DFT results

We ran HSE06 on a substitutional nitrogen impurity at the oxygen site (N_O) (next to 1 Hf and 2 Zr) in HfZr2TiO8 (No. 12) (1 of 24 replaced) and found that its calculated maximum gap around the Fermi energy is 2.526 eV, its calculated energy gap between occupied and unoccupied states is 2.526 eV, its total spin moment m_s of the cell is 1 Bohr magnetons and its max. atomic spin moment m_s is 0.696 Bohr magnetons.
We ran HSE06 on a substitutional nitrogen impurity at the oxygen site (N_O) (next to 4 In) in In3AlO6 (No. 187) (1 of 18 replaced) and found that its calculated maximum gap around the Fermi energy is 1.608 eV, its calculated energy gap between occupied and unoccupied states is 1.608 eV, its total spin moment m_s of the cell is 1 Bohr magnetons and its max. atomic spin moment m_s is 0.514 Bohr magnetons.
When a neutral S-on-Te antisite (site 2 of 3) in Zn6SSe2Te3 (Cm) (24-atom cell) is calculated with GLLB-SC, the calculated maximum gap around the Fermi energy is 1.105 eV and the calculated energy gap between occupied and unoccupied states is 1.105 eV.
When a neutral sulfur-site vacancy (V_S) (next to 2 Cd and 2 Ga) in AgCd2GaS2Se2 (No. 6) (cell size N_atoms = 32) is calculated with HSE06, the calculated maximum gap around the Fermi energy is 0.789 eV and the calculated energy gap between occupied and unoccupied states is 0.000 eV.
We ran SCAN+rVV10 on strontium indate (SrIn2O4) (No. 227) and found that its calculated maximum gap around the Fermi energy is 2.258 eV and its calculated energy gap between occupied and unoccupied states is 2.258 eV. In experiments on SrIn2O4 (tunnel structure, Pnma), the band gap is 3.6 eV.
When βII-lithium manganese silicate is calculated with HSE06, the calculated maximum gap around the Fermi energy is 4.387 eV, the calculated energy gap between occupied and unoccupied states is 4.387 eV and the max. atomic spin moment m_s is 4.538 Bohr magnetons.
When a substitutional oxygen impurity at the nitrogen site (O_N) (site 1 of 2) in calcium silicon nitride (CaSiN2) (No. 33) (1 of 16 replaced) is calculated with vdW-DF-cx, the calculated maximum gap around the Fermi energy is 3.193 eV and the calculated energy gap between occupied and unoccupied states is 0.000 eV. In the lab, undoped CaSiN2 (orthorhombic, Pbca) shows an optical gap of 4.16 eV (approximate value, diffuse reflection spectrum).
We ran M06-SX on a substitutional germanium impurity at the tin site (Ge_Sn) (6-fold site) in SrSn2Te3 (No. 26) (1 of 8 replaced) and found that its calculated maximum gap around the Fermi energy is 0.943 eV and its calculated energy gap between occupied and unoccupied states is 0.943 eV.